Computed values

According to MACE-MPA-0 (machine-learned potential), TaSc₃O (Pm3̄m) (remark: without LO-TO splitting) has an ω_max(Γ) of 412 1/cm. At the rVV10 level, InS (P6̄m2) shows an enthalpy of formation of -0.62 eV atom⁻¹. Experimentally, InS (Pnnm) has a formation enthalpy of -33 kcal/mol (298 K).